Computed values

Compound; Symmetry; System; Theory; Remark; Result
LaY7Cr8Te8O48; P-1; -; r2SCAN+U; -; "maximum on-site magnetic moment 2.42 μB; μ_0M 0.00 T; FM stabilisation energy against the most favourable competing order -5 meV per magnetic atom"
Zn2TeS; Cm; (010) surface; the study of adsorption in HSE06+D4 (starting from r2SCAN+rVV10's structures); -; "adsorption energy of oxygen from HSE06 with the D4 dispersion correction 2.00 eV; adsorption energy of sulfur from HSE06 with the D4 dispersion correction 0.44 eV; HSE06-D4 adsorption energy of O relative to that of S 1.565 eV"
La4AsTe3; Cmmm; -; r²SCAN; -; "modulus of elasticity in shear 31 GPa; modulus of elasticity in tension 79 GPa"
KVOF4; #14; (12-1) slab; r²SCAN; -; surface energy 0.15 J/m2
ZrNiBC; P4/nmm; -; r²SCAN; -; net spin moment 0.00 μB per atom
D88 pentatitanium trisilicide; -; (0001) slab; the study of adsorption in BEEF-vdW (on RPBE's structures); -; BEEF-vdW error estimate for E_ads(O) 0.34 eV
calcium magnesium palladium oxide (Ca7Mg4PdO12); #156; (10-11) slab; r²SCAN; -; surface energy 0.74 J/m2
potassium technetium nitride (K3TcN3); #14; -; HSE06; -; calculated E_g (direct) 2.43 eV
magnesium manganese tungsten oxide (Mg2MnWO6); #146; -; r2SCAN+U, at 300 K with vibrations; -; r2SCAN+U volume at 300 K including vibrational effects 11.02 Å³/atom
calcium titanium oxide (CaTi2O5); #59; -; GGA-PBEsol; -; "mass density 3.53 g/cm^3; energy relative to competing phases 24 meV atom⁻¹"
yttrium copper telluride (Y4CuTe3); #65; -; r2SCAN+rVV10; -; "mass density 5.97 g/cm^3; energy relative to competing phases 49 meV atom⁻¹; cohesive energy of the solid 4.83 eV atom⁻¹; DOS at E_F 0.66 per eV per atom"
praseodymium zinc titanium fluoride (PrZn8Ti7F48); #148; (01-12) slab; r²SCAN; -; surface energy 0.28 J/m2
bismuth molybdenum oxide (Bi6MoO12); #148; -; HSE06; -; ΔH_f -1.29 eV atom⁻¹
aluminum tin oxide (Al2SnO5); #63; -; HSE06 (on a learned potential's structures, which DFT didn't relax again where its forces were small, with any size correction from that potential's own relaxations, and in HSE06's lattice); here with no correction for the supercell's size; HSE06 migration energy for vacancy-mediated O diffusion along the most favorable pathway 0.35 eV
magnesium zirconium titanium oxide (Mg16ZrTi7O32); #5; (22-1) slab; r²SCAN; -; surface energy 1.19 J/m2
Cu32Cd15CrO64; C2; -; r2SCAN+U; -; ΔH_f -0.86 eV atom⁻¹